tetragonal Mg5 S4 Te1 (space group I-4m2) (-1% isotropic strain within the (001) plane) was studied in MACE-MPA-0 (machine-learned potential), where its E(ε) − E(0) equals 0.694 meV atom⁻¹ and its mean in-plane stress (negative in compression) equals -0.447 GPa.
NbRhPb (space group F-43m) was studied in GGA-PBEsol, where its lowest zone-center optical phonon frequency (negative if imaginary) equals 162.4 cm⁻¹ and its extraordinary minus ordinary refractive index equals 0.000.
rhombohedral Ba1 F6 Pt1 (space group R-3m) was studied in LDA (remark: without LO-TO splitting), where its highest Γ-point phonon frequency equals 627 cm⁻¹.
orthorhombic Ge1 Pd1 Si1 Ta1 (space group Pmn2_1) was studied in PET-MAD-S 1.6 (machine-learned potential), where its Hill-averaged shear modulus GH equals 58.32 GPa, its E_VRH equals 153.4 GPa, its Poisson's ratio (Hill) equals 0.315, its vL (polycrystal) equals 4.656 km/s, its transverse sound velocity vt of the polycrystalline aggregate equals 2.418 km/s and its Debye temperature (elastic) equals 318.7 K.